First-principles data

According to r2SCAN meta-GGA, VFeCoPt (#47) has a theoretical band gap in the presence of spin-orbit coupling of 0.00 eV.